DFT results

Formula & Symmetry & Case & Theory & ΔE$_{sub}$ [eV] \\
\hline
rhombohedral CaTiSb$_2$ & R3m, No. 160 & Sc replacing Ca (ScCa), 1/7 substitution & DFT-PBEsol & 0.32 \\